First-principles data

1. rhombohedral Y₃MgZn₄ (space group R3̄m), (011̄8) facet, outermost layer Y, subsurface YMgZn₄: r2SCAN E_surf 1.12 J/m2
2. tetragonal ordered Ba₀.₅Sr₀.₅Nb₂O₆ (space group P4/mmm), (001) facet, outermost layer a half layer of BaO₂, subsurface Nb₂O₄, from the bulk band edges: HSE06 EA 3.48 eV
3. orthorhombic Ti₂VIr (space group Ama2), (100) facet, outermost layer a half layer of Ti, subsurface TiVIr: r2SCAN directionally averaged tensile surface stress 1.8 N/m
4. monoclinic Ba₃Mg₂As₄ (space group C2/m), (010) facet, outermost layer Ba₃Mg₂As₄, subsurface Ba₃Mg₂As₄: r2SCAN+rVV10 change in distance of the outermost Mg atoms from the slab midplane on relaxation -0.10 Å
5. rhombohedral Ca₃CoIrO₆ (space group R3̄c): r2SCAN energy above the convex hull 64 meV per atom, E_coh 5.43 eV/atom, mass density 5.91 g cm⁻³, ΔHf (incl. SOC) -2.238 eV/atom, cohesive energy with SOC 5.36 eV/atom
6. Ba2CuO3 (space group Immm), (001) surface, ending in BaO over CuO: r2SCAN change in distance of the outermost Ba atoms from the slab midplane on relaxation 0.01 Å, change in distance of the outermost O atoms from the slab midplane on relaxation -0.03 Å
7. triclinic Nd₂Co(SO₄)₂(TeO₃)₂ (space group P1̄), (001) facet, outermost layer a half layer of Co, subsurface O: r2SCAN+U (remark: 4f levels left out) empty surface state depth below EC 0.96 eV, directionally averaged tensile surface stress -0.2 N/m
8. c-indium oxide, C-Zn pair (C_O–Zn_In): r2SCAN (remark: C_O–Zn_In(+5) may not be converged; C_O(+6) may not be converged) pairing energy (positive if bound) for C_O•••••• + Zn_In′ -> (C_O-Zn_In)••••• 4.04 eV